Computed values

gaseous octamethylcyclotetrasiloxane (OMCTS), O atom (bonded to 2 Si; one of 4 alike), gas phase, single molecule by r2SCAN ΔSCF on r2SCAN+rVV10 geometries => E$_{B}$(O 1s) (E$_{vac}$ = 0, calibrated to one experimental line) 537.10 eV, O 1s binding energy shift relative to O bonded to 2 H in gas-phase H$_{2}$O -2.80 eV, initial-state component of the O 1s binding energy shift with respect to O coordinated by 2 H atoms in gaseous H$_{2}$O -0.69 eV, final-state component ΔE$_{final}$ of the O 1s shift from O bonded to 2 H in H$_{2}$O gas -2.11 eV